Within r²SCAN, Si: silicon with 2 C and 1 H added, and 2 Si removed, in charge state +1, structure b93ee3 is found to have an energy relative to the starting structure of -0.27 eV.

Within GGA-PBE, the (0001) surface of Ba7Al10 (R-3m) is found to have an electron work function of 2.2 eV.

Within r²SCAN, RaPdZn (P63/mmc) is found to have a density ρ of 7.83 g/cc, a ΔE vs. competing phases of -3 meV per atom, a cohesive energy of 2.80 eV/atom and a N(EF) of 0.45 per eV per atom.

FeSi2 (Fm-3m) was studied in GGA-PBE, where its largest atom-resolved magnetic moment equals 0.18 Bohr magnetons, its magnetization equals 0.06 T, its magnitude of the spin polarisation P at the Fermi energy equals 0.0 % and its energy by which FM order is favored over the best competing order equals 2 meV per magnetic atom.

LaGaBr6 (P2) was studied in HSE, where its calculated minimum direct energy gap equals 4.20 eV, its density ρ equals 3.83 g/cc and its ΔE vs. competing phases equals 56 meV per atom.

When GeS (Pnma) is measured, the density is 4.2 g/cm³ (orthorhombic, B16 type). alpha-germanium monosulfide was studied in rev-vdW-DF2, where its density ρ equals 4.15 g/cc and its ΔE vs. competing phases equals -81 meV per atom.

a (001)-oriented ordered K0.4Na0.6N3 surface (C2/m) was studied in r2SCAN+rVV10, where its E_vac − E_VBM equals 4.8 eV.

When BP (F-43m) is measured, the density is 2.9 g/cm³ and the cohesive energy is 5.2 eV per atom (zincblende). Within r²SCAN, c-boron phosphide is found to have a density ρ of 2.97 g/cc, a ΔE vs. competing phases of -294 meV per atom and a cohesive energy of 5.27 eV/atom.

Within PBE, Ni Σ5(310) with B is found to have an interfacial work of separation of 4.10 J/m2, a solute segregation energy of -1.41 eV per solute, a GB embrittlement potency of -0.682 eV per solute and a segregation energy of the least strongly bound solute atom of -1.41 eV.

Within GGA-PBE, CeZrRe4 (P63mc) is found to have a formation energy of -0.1 eV/atom.

BaPd2Ga2 (C2/c) was studied in r²SCAN, where its surface energy for the energetically favored orientation and termination equals 0.35 J/m2 and its electron work function for the energetically most favorable surface orientation and termination equals 2.01 eV.

Th3P4-type La3S4 was studied in r²SCAN, where its net magnetization equals 0.0 μB per atom.